First-principles data

Compound; Space group; Functional; Result
BaHf2CuP4; Cmcm; r2SCAN; "ε2^inter(0.5 eV) 24; ε2^inter(0.75 eV) 14; ε2^inter(1 eV) 16; ε2^inter(1.25 eV) 11; ε2^inter(1.5 eV) 10; ε2^inter(2 eV) 15"
Lu2 Pb1 Pd2; P4/mbm, #127; r2SCAN; "ε2^inter(0.5 eV) 48; ε2^inter(0.75 eV) 43; ε2^inter(1 eV) 41; ε2^inter(1.25 eV) 28; ε2^inter(1.5 eV) 19; ε2^inter(2 eV) 19"
Br2 O1 Pa1; R3m, #160; r2SCAN+rVV10; "ε2^inter(3 eV) 0.52; ε2^inter(5 eV) 3.2"
C1 Cu1 Ti3; Cmcm, #63; r2SCAN; "ε2^inter(3 eV) 13; ε2^inter(5 eV) 9.1"
Au1 Mn1 Zn2; I4/mmm, #139; r2SCAN; "ε2^inter(3 eV) 11; ε2^inter(5 eV) 6.5"
Cu3Te2; P4mm; r2SCAN; "ε2^inter(0.5 eV) 51; ε2^inter(0.75 eV) 10; ε2^inter(1 eV) 8.2; ε2^inter(1.25 eV) 8.8; ε2^inter(1.5 eV) 8.8; ε2^inter(2 eV) 2.2"
half-Heusler MgCuBi; -; r2SCAN; "ε2^inter(0.5 eV) 0.37; ε2^inter(0.75 eV) 3.6; ε2^inter(1 eV) 9.5; ε2^inter(1.25 eV) 16; ε2^inter(1.5 eV) 20; ε2^inter(2 eV) 14"
Bi1 Pd6; R-3m, #166; r2SCAN; "ε2^inter(3 eV) 10; ε2^inter(5 eV) 6.0"
Co1 Mo1 Ta2; Fm-3m, #225; r2SCAN; "ε2^inter(3 eV) 26; ε2^inter(5 eV) 14"
In3 Mg4 Pt2; C2/m, #12; r2SCAN; "ε2^inter(3 eV) 12; ε2^inter(5 eV) 4.8"
Au1 In8 Y2; P4/mmm, #123; r2SCAN; "ε2^inter(0.5 eV) 124; ε2^inter(0.75 eV) 63; ε2^inter(1 eV) 42; ε2^inter(1.25 eV) 36; ε2^inter(1.5 eV) 32; ε2^inter(2 eV) 26"
SrNb4O6; P4/mmm; r2SCAN; "ε2^inter(3 eV) 6.9; ε2^inter(5 eV) 5.3"
N2 Sr3; R-3, #148; r2SCAN; "ε2^inter(0.5 eV) 2.3; ε2^inter(0.75 eV) 2.7; ε2^inter(1 eV) 2.7; ε2^inter(1.25 eV) 2.8; ε2^inter(1.5 eV) 3.3; ε2^inter(2 eV) 5.3"
Au5 Cu4 Ga1; P4/mmm, #123; r2SCAN; "ε2^inter(3 eV) 7.5; ε2^inter(5 eV) 5.0"
In1 Sb2 Zr2; P4/mbm, #127; r2SCAN; "ε2^inter(0.5 eV) 39; ε2^inter(0.75 eV) 27; ε2^inter(1 eV) 17; ε2^inter(1.25 eV) 21; ε2^inter(1.5 eV) 23; ε2^inter(2 eV) 21"
C2 Mn1 Sc1; P63/mmc, #194; r2SCAN; "ε2^inter(0.5 eV) 18; ε2^inter(0.75 eV) 19; ε2^inter(1 eV) 16; ε2^inter(1.25 eV) 14; ε2^inter(1.5 eV) 15; ε2^inter(2 eV) 11"